Calculated properties

InCuSrS3(0 1 0) (P2_1/m), 7.8 Å slab
functional: r2SCAN+D3(BJ)-ATM
surface energy: 0.67 J/m2

Y6As5Bi (C2/m)
functional: optB88-vdW
density of states within about 0.4 eV of the Fermi level: 0.138 states/eV per atom